DFT results

hexagonal lanthanum sesquioxide, pair made of an Al-on-La substitution and an O vacancy defect (Al_La–v_O), charge -1, spin 1/2, on the O site with 4 La at a mean 2.39 Å, about Cs symmetry, nucleus: La with 7 O at 2.33 to 2.73 Å, 3.85 Å from the atom with the most spin, mean of 2 alike by DD-PBE0 on HSE06 geometries (remark: hardly checked against measurements for such a metal; the orbital term is left out, and may be large; the isotropic part lacks core polarization) => isotropic hyperfine constant a_iso of ¹³⁹La 16.1 MHz, ¹³⁹La dipolar hyperfine term A_dip (A∥ = A_iso + 2A_dip) -0.37 MHz
HfO2 (hafnium(IV) oxide) (Pca2_1), La-on-Hf substitution (La_Hf), charge 0, spin 1/2, about C1 symmetry, nucleus: La with 8 O at 2.29 to 2.97 Å, part of the defect, 2.32 Å from the atom with the most spin by PBEsol on HSE06 geometries (remark: a lower, rearranged state exists; the electron may be partly the host's own; the isotropic part lacks core polarization) => isotropic hyperfine constant a_iso of ¹³⁹La 73.0 MHz, ¹³⁹La dipolar hyperfine term A_dip (A∥ = A_iso + 2A_dip) 55.2 MHz